Within PBEsol on HSE06 geometries, a nickel interstitial in alpha-gallium nitride (charge +2, spin 1, about C3v symmetry, nucleus: Ni with 6 N at 2.08 to 2.33 Å and 6 Ga at 2.29 to 2.63 Å, part of the defect and with the most spin) (remark: transition-metal guests' couplings missed their lab check; the orbital term is left out, and may be large) is found to have a ⁶¹Ni anisotropic hyperfine interaction constant b (A∥ = a + 2b) of 4.23 MHz.

A nickel interstitial in monoclinic hafnium oxide (charge +3, spin 1/2, about C1 symmetry, nucleus: Ni with 4 O at 1.83 Å and 2 Hf at 2.56 to 2.61 Å, part of the defect and with the most spin) was studied in HSE06 hybrid DFT (remark: transition-metal guests' couplings missed their lab check; the orbital term is left out, and may be large), where its ⁶¹Ni anisotropic hyperfine interaction constant b (A∥ = a + 2b) equals -67.6 MHz.

A nickel atom occupying a silicon lattice site in 4H-silicon carbide (4H polytype, charge +1, spin 1/2, on the hexagonal site of Si, about Cs symmetry, nucleus: Ni with 4 C at 1.92 to 1.94 Å, part of the defect and with the most spin) was studied in r2SCAN on HSE06 geometries (remark: transition-metal guests' couplings missed their lab check; the orbital term is left out, and may be large), where its ⁶¹Ni anisotropic hyperfine interaction constant b (A∥ = a + 2b) equals -40.9 MHz.

A substitutional nickel dopant in c-silicon (charge +1, spin 1/2, about C3v symmetry, nucleus: Ni with 4 Si at 2.28 to 2.29 Å, part of the defect and with the most spin) was studied in DD-PBE0 on HSE06 geometries (remark: transition-metal guests' couplings missed their lab check; sensitive to the k-mesh; rough, as it's sensitive to the k-mesh; the orbital term is left out, and may be large), where its ⁶¹Ni anisotropic hyperfine interaction constant b (A∥ = a + 2b) equals -26.1 MHz.